Computed values

Formula  Case  Theory  Remark  Result
dehydrated amorphous SiO2 with strained, exposed Si sites and 1.4 free OH/nm²  C atom (bonded to 2 H and 2 C; one of 2 alike) of intact adsorbed BuNH2, adsorption density 0.69 nm⁻²  PBEsol ΔSCF on r2SCAN+rVV10 geometries  not checked against measurements; one small patch, and a learned potential made the glass; the surface is metastable, as it has a lower form  core-level C 1s binding-energy shift (relative to C bonded to 2 H and 2 C in gaseous BuNH2, 1.52 and 1.52 Å from its heavy neighbours) 0.21 eV
bare Ru(0001)  C atom (in C9H15Pt; bonded to H, 2 C and Pt, and to Ru of the surface; C-C 1.46 to 1.48 Å, C-Pt 2.41 Å, C-surface Ru 2.32 Å; one of 2 alike) of the adsorbed product of the step Pt(MeCp)Me3 → C9H15Pt* + H* (Pt(MeCp)Me3 dissociates at a C-H bond of the ring's methyl), coverage 0.99 per nm²  PBEsol ΔSCF on r2SCAN+rVV10 geometries  not checked against measurements; the product may have lower forms  core-level C 1s binding-energy shift (relative to C bonded to H, 2 C and Pt in gaseous Pt(MeCp)Me3, 1.43, 1.43 and 2.33 Å from its heavy neighbours, after adding the adsorbate-free surface's work function) 0.16 eV
hydroxylated monoclinic HfO2(-111), with 2.3 terminal OH and 2.3 bridging OH per nm²  C atom (bonded to H and 2 N) of intact adsorbed imidazole, coverage 0.76 per nm²  HSE06 ΔSCF on r2SCAN+rVV10 geometries  not checked against measurements  core-level C 1s binding-energy shift (relative to C bonded to H and 2 N in gaseous imidazole) 0.39 eV